{"formula": "La2Co2Ge2N", "sg": "C2/m", "xc": "r²SCAN", "minimum atomic pair distance r_min [angstrom]": 1.819}
{"formula": "Ti2VC2", "sg": "C2/m", "xc": "r²SCAN", "minimum atomic pair distance r_min [angstrom]": 1.977}
{"formula": "Ga2Ti2O7", "sg": "P21/c", "xc": "HSE06", "minimum atomic pair distance r_min [angstrom]": 1.739}
{"formula": "Fe2Zr2CSi2", "sg": "C2/m", "xc": "PBEsol", "minimum atomic pair distance r_min [angstrom]": 1.752}
{"formula": "AgBi2S3F", "sg": "P21/m", "xc": "r²SCAN", "minimum atomic pair distance r_min [angstrom]": 2.466}
{"formula": "ScNi8P2", "sg": "C2/m", "xc": "r²SCAN", "minimum atomic pair distance r_min [angstrom]": 2.129}
{"formula": "Na5InS4", "sg": "P21/m", "xc": "HSE06", "minimum atomic pair distance r_min [angstrom]": 2.467}
{"formula": "VAlO3", "sg": "P21/m", "xc": "HSE06", "remark": "not the ground state", "minimum atomic pair distance r_min [angstrom]": 1.767}